First-principles data

1. Rb2Li2Cd2Se3S in C2: rMS-RPBEl alloy formation enthalpy from the I-4m2 parent compounds RbLiCdS2 and RbLiCdSe2 1.931 meV atom⁻¹